{"formula": "acid (H₃O⁺) hydrolysis of the Ti–O bond of the Ti silicate cluster model Ti(OH)₃–OSi(OH)₃ in water", "case": "hydrolysis reaction, 3 additional explicit waters, etchant concentration 1 mol/L", "xc": "r2SCAN-D4/SMD//B3LYP-D4", "remark": "this method missed its lab check; the metal has fewer neighbors than in many solids, so may react far more easily than its film; the metal may hold too few waters; ωB97M-V's barriers on metals are below measured ones; forms with a further bridge, which can be much lower, were left out", "activation free energy at 25 °C (largest rise from the reactants or any earlier minimum) [kJ/mol]": 31.6, "log10 of the Eyring rate constant per bond (s⁻¹) at 25 °C and 1 M etchant": 7.3}
{"formula": "aqueous-phase scission of the titanium–oxygen bond in Ti(OH)₃-OTi(OH)₃ (a molecular model for TiO₂) by the OH⁻ ion", "case": "hydrolysis reaction, 2 additional explicit waters, etchant concentration 1 mol/L", "xc": "PBE0-D3(BJ)/SMD//B3LYP-D4", "remark": "this method missed its lab check; the metal has fewer neighbors than in many solids, so may react far more easily than its film; the metal may hold too few waters; ωB97M-V's barriers on metals are below measured ones; forms with a further bridge, which can be much lower, were left out", "activation free energy at 25 °C (largest rise from the reactants or any earlier minimum) [kJ/mol]": 44.0, "log10 of the Eyring rate constant per bond (s⁻¹) at 25 °C and 1 M etchant": 5.1}
{"formula": "Ge-Si bond oxidation in an aqueous medium with HO₂⁻ as the oxidant (SiGe represented by a GeH₂F-SiH₃ cluster)", "case": "3 extra explicit H2O, [etchant] = 1 M, multistep oxidation pathway", "xc": "ωB97M-V/SMD//B3LYP-D4", "remark": "this method missed its lab check; counts from a minimum that may not be reached; ωB97M-V's barriers for Ge and SiGe are far above those from measured etch rates", "Gibbs free energy barrier at 25 °C (largest rise from the reactants or any preceding minimum, including off-path minima) [kJ/mol]": 37.8, "log10 of the Eyring rate constant per bond (s⁻¹) at 25 °C and 1 M etchant": 6.2, "per-bond log_10(k_TST/L mol⁻¹ s⁻¹) at 25 °C in the dilute limit": 9.3}
{"formula": "Si-B bond cleavage of the [SiH₂(OH)-BH₃]⁻ cluster (model of Si:B) by NH₂O⁻ (aq)", "case": "3 additional explicit water molecules, 1 M etchant, direct pathway without adduct formation", "xc": "r2SCAN-D4/SMD//B3LYP-D4", "remark": "this method missed its lab check; continuum solvation is poor at so high a charge", "activation free energy at 25 °C (largest rise from the reactants or any earlier minimum) [kJ/mol]": 100.1, "log10 of the Eyring rate constant per bond (s⁻¹) at 25 °C and 1 M etchant": -4.7}
{"formula": "cleavage of the Si-H bond of SiH-H by NH₂O⁻ in aqueous solution, at an edge of a ten-atom cage cut from bulk Si and H-terminated to mimic a (100) face", "case": "3 extra explicit H2O, [etchant] = 1 M, associative pathway", "xc": "ωB97M-V/SMD//B3LYP-D4", "remark": "this method missed its lab check", "activation free energy at 25 °C (largest rise from the reactants or any earlier minimum) [kJ/mol]": 65.5, "log10 of the Eyring rate constant per bond (s⁻¹) at 25 °C and 1 M etchant": 1.3, "per-bond log_10(k_TST/L mol⁻¹ s⁻¹) at 25 °C in the dilute limit": 1.3}
{"formula": "the aqueous cleavage of the Si-O bond of Si(OSiH3)2(CH3)-OSiH3 (a cluster model of a low-k organosilicate) by water (helped by acetic acid)", "case": "3 further explicit waters, etchant at 1 mol/L, associative path", "xc": "PBE0-D3(BJ)/SMD//B3LYP-D4", "remark": "this method missed its lab check", "activation free energy at 25 °C (largest rise from the reactants or any earlier minimum) [kJ/mol]": 91.1, "log10 of the Eyring rate constant per bond (s⁻¹) at 25 °C and 1 M etchant": -3.2}
{"formula": "the aqueous cleavage of the Zr-N bond of ZrF3-NH2 (a cluster model of the oxidised surface of a nitride of Zr) by HF with H3O⁺", "case": "3 further explicit waters, etchant at 1 mol/L, its parts already together, a path on which the metal first binds the new group", "xc": "ωB97M-V/SMD//B3LYP-D4", "remark": "this method missed its lab check; the metal has fewer neighbors than in many solids, so may react far more easily than its film; the metal may hold too few waters; ωB97M-V's barriers on metals are below measured ones", "activation free energy at 25 °C (largest rise from the reactants or any earlier minimum) [kJ/mol]": 51.8, "lg(k/s⁻¹) per bond from Eyring theory at 25 °C and c(preassociated etchant) = 1 mol/L": 3.7}
{"formula": "HCl-induced Hf–O bond scission in Hf(OSiH₃)₂(OH)-OSiH₃ (a cluster representing hafnium silicate) in water", "case": "reactants plus 3 explicit H2O, preformed etchant complex conc. 1 M, incoming group attaches to the metal first", "xc": "ωB97M-V/C-PCM//B3LYP-D4", "remark": "this method missed its lab check; the metal has fewer neighbors than in many solids, so may react far more easily than its film; the metal may hold too few waters; ωB97M-V's barriers on metals are below measured ones; forms with a further bridge, which can be much lower, were left out", "activation free energy at 25 °C (largest rise from the reactants or any earlier minimum) [kJ/mol]": 60.2, "lg(k/s⁻¹) per bond from Eyring theory at 25 °C and c(preassociated etchant) = 1 mol/L": 2.2}
{"formula": "aqueous-phase scission of the germanium–silicon bond in GeH₂F-SiH₃ (a molecular model for SiGe) by the HF₂⁻ ion", "case": "3 additional explicit water molecules, 1 M etchant, associative mechanism, second alternative to the lowest pathway found", "xc": "LC-ωPBE-D3(BJ)/SMD//B3LYP-D4", "remark": "this method missed its lab check; rough, as a constrained structure stands in for a saddle; ωB97M-V's barriers for Ge and SiGe are far above those from measured etch rates", "activation free energy at 25 °C (largest rise from the reactants or any earlier minimum) [kJ/mol]": 168.3}
{"formula": "aqueous hydrolysis by water of the Ge-O bond in the germanium silicate cluster model GeF₃-OSi(OH)₃", "case": "in pure water, 3 extra waters treated explicitly, associative pathway other than the most favorable one found", "xc": "ωB97M-V/C-PCM//B3LYP-D4", "remark": "this method missed its lab check", "activation free energy at 25 °C (largest rise from the reactants or any earlier minimum) [kJ/mol]": 55.8}
{"formula": "the aqueous cleavage of the Si-O bond of SiF3-OAl(OH)2(H2O) (a cluster model of a silicate of Al) by HF", "case": "3 further explicit waters, etchant at 1 mol/L, associative path", "xc": "ωB97M-V/SMD//B3LYP-D4", "remark": "this method missed its lab check; the metal has fewer neighbors than in many solids, so may react far more easily than its film; the metal may hold too few waters; forms with a further bridge, which can be much lower, were left out", "activation free energy at 25 °C (largest rise from the reactants or any earlier minimum) [kJ/mol]": 39.0, "log10 of the Eyring rate constant per bond (s⁻¹) at 25 °C and 1 M etchant": 6.0}
{"formula": "H₃PO₄ attack on a Zr(OH)₃-OZr(OH)₃ cluster representing ZrO₂ with Zr–O bond rupture in aqueous medium", "case": "3 extra explicit H2O, [etchant] = 1 M, incoming ligand coordinates to the metal first", "xc": "ωB97M-V/C-PCM//B3LYP-D4", "remark": "this method missed its lab check; the metal has fewer neighbors than in many solids, so may react far more easily than its film; the metal may hold too few waters; ωB97M-V's barriers on metals are below measured ones; forms with a further bridge, which can be much lower, were left out", "Gibbs free energy barrier at 25 °C (largest rise from the reactants or any preceding minimum, including off-path minima) [kJ/mol]": 58.5, "log10 of the Eyring rate constant per bond (s⁻¹) at 25 °C and 1 M etchant": 2.5}